Calculated properties

MgMnTe$_{2}$ [P$\bar{4}$m2], element: Mn; r²SCAN+U+V (U and V by linear response); maximum local magnetic moment (r2SCAN+U+V) 4.61 μ_B